{"formula": "TaRh₂Co", "sg": "Ama2, #40", "xc": "PBEsol", "bulk modulus B_0 [GPa]": 284}
{"formula": "CoB", "sg": "Pnma", "xc": "r2SCAN", "bulk modulus B_0 [GPa]": 326}
{"formula": "HfTa₃Mo₄", "sg": "P4/mmm, #123", "xc": "PET-OMat-S (machine-learned potential)", "bulk modulus B_0 [GPa]": 203}
{"formula": "MgHf2N", "sg": "R3m", "xc": "MACE-MPA-0 (machine-learned potential)", "bulk modulus B_0 [GPa]": 106}
{"formula": "NbVSe₅", "sg": "P4/nmm, #129", "xc": "PET-MAD-S 1.6 (machine-learned potential)", "bulk modulus B_0 [GPa]": 31}
{"formula": "Zr₆InBi", "sg": "Pm3̄, #200", "xc": "r2SCAN", "bulk modulus B_0 [GPa]": 102}
{"formula": "NaCrSe₂", "sg": "P3̄m1, #164", "xc": "r2SCAN", "bulk modulus B_0 [GPa]": 53}
{"formula": "SrVO₃", "sg": "P2₁/m, #11", "xc": "MACE-MPA-0 (machine-learned potential)", "remark": "doubtful: it relaxed to a cell whose proportions differ from the given one's by over 8%", "bulk modulus B_0 [GPa]": 67}